DFT results

Task: estimate the r2SCAN+rVV10 result for orthorhombic Cd3 Ga1 Sb3 in Pca2$_1$, orthorhombic.
Answer: magnetic moment 0.0 μB per atom

Q: What does PBE give for CeB5 in P4/mmm?
A: The magnetic moment is 0.0 μB per atom.